D023 InPd3 (001), top layer 2 Pd, then PdIn
functional: DFT-r2SCAN
E_vac − E_F: 4.81 eV

HoNbO4 (C2/c), (010) surface, ending in 2 O over Ho
functional: DFT-r2SCAN
shift of the outer O atoms toward the vacuum, relative to the slab midplane: -0.03 Å

AsIn4P3 (P-43m, cubic), sulfur-for-phosphorus substitution
functional: DFT-HSE06
remark: further charges may be stable
(+/0) donor level above the valence band: 1.14 eV
(+/0) donor level below the conduction band: 0.00 eV

zinc-blende SiGe (F-43m), B on Ge's site next to B on Si's site, an ordered alloy
functional: DFT-HSE06
remark: at or just beyond a band edge in HSE06
(0/2-) transition level above the valence band: -0.01 eV
(0/2-) transition level below the conduction band: 1.10 eV

β-gallium sesquioxide (C2/m, monoclinic), nitrogen-for-oxygen substitution, site 4i at 0.5 0 0.76
functional: r2SCAN with HSE06 band edges
luminescence band width at room temperature for capture of a hole by the defect with charge -1: 0.63 eV

kesterite AZTS (001), top layer half a plane of AgZn, then 2 S, from the bulk band edges
functional: DFT-HSE06
electron affinity χ: 3.64 eV

BaSrCu2S2F2 (P4mm), (100) surface, ending in SrCuSF over BaCuSF, from the bulk band edges
functional: DFT-r2SCAN
ionisation energy: 3.65 eV

O2Sc5 (301) (C2/c, monoclinic), top layer O2Sc5, then O2Sc5
functional: DFT-r2SCAN
surface energy γ: 1.29 J m⁻²